Simulation summary

* monoclinic ordered Mg0.5Cd0.25Zn0.25Se (Cm), -0.8% biaxial strain parallel to (001): PBEsol theoretical lowest direct band-gap energy E_dir 1.509 eV
* Li4Mg2Cd2Bi3Sb (Fmm2): HSE06 theoretical energy band gap 0.63 eV
* tetragonal BaLaS2F (P4/nmm), +1% (100) biaxial strain, out-of-plane dimension fixed: PBEsol (remark: without LO-TO splitting) highest-frequency Γ mode without LO–TO splitting 360 cm⁻¹
* orthorhombic K2PtAs2 (Cmcm): r2SCAN E_f -0.62 eV/atom
* trigonal Ga2Al2N3P (P3m1), uniaxial [1-100] strain of +1.6%: r2SCAN cell volume per atom 12.9 A^3/atom
* tetragonal Sc2PtO2 (I4/mmm): MS2 (remark: doubtful) density of states within about 0.2 eV of the Fermi energy 0.043 states/eV per atom
* rhombohedral ordered Ca2AsBr0.5I0.5 (R-3m), +3% [11-20]/[1-100] shear strain: HSE06 theoretical lowest direct band-gap energy E_dir 2.346 eV
* orthorhombic ordered Sc0.75In0.25N (Pmmm), +2.4% biaxial strain parallel to (010): r2SCAN strain energy 14.94 meV/atom, direction-averaged in-plane stress σ_ip (positive for tension) 8.279 GPa